InGaZnO4 (amorphous), O atom (bonded to 1 In and 2 Ga; 3.26 Å from the defect) at an O vacancy holding one H (charge +1; as H on metal; the missing O was bonded to 2 In and 2 Zn; nearest metals Zn at 1.9 Å, In at 2.0 Å, In at 2.4 Å, Zn at 2.5 Å and Zn at 3.8 Å)
functional: r2SCAN
remark: not checked against measurements; a learned potential made the glass; without the cell's charged background, about 0.2 eV higher per unit of positive charge; with the core hole its sign may differ
initial-state O 1s binding-energy shift (relative to its element's mean in the defect-free film): 0.19 eV
initial-state O 1s binding-energy shift (relative to the same atom without the defect): 0.01 eV